DFT results

## unsupported 6-cation-layer HfO₂ (001) slab cleaved from the monoclinic P21/c phase, 2×1 cell, bare, doped with 2 Nd for Hf and 1 O vacancy per 53 Å² cell, dopants in the outermost cation layer
r2SCAN on r2SCAN+rVV10 geometries results
remark: not checked against measurements; includes a lasting rearrangement of the host
Nd substitution energy, hexagonal Nd₂O₃ consumed and monoclinic HfO₂ produced: -0.597 eV per Nd
Δ(E_vac,near − E_vac,far) on doping (faces near to and far from the dopants): -1.57 eV

## unsupported 6-cation-layer ZrO₂ (001) slab cleaved from the monoclinic P21/c phase, 2×1 cell, bare, doped with 2 Nd for Zr and 1 O vacancy per 54 Å² cell, dopants in the second cation layer
r2SCAN+rVV10 results
remark: not checked against measurements; includes a lasting rearrangement of the host
Nd substitution energy, hexagonal Nd₂O₃ consumed and monoclinic ZrO₂ produced: -0.227 eV per Nd
Δ(E_vac,near − E_vac,far) on doping (faces near to and far from the dopants): -0.51 eV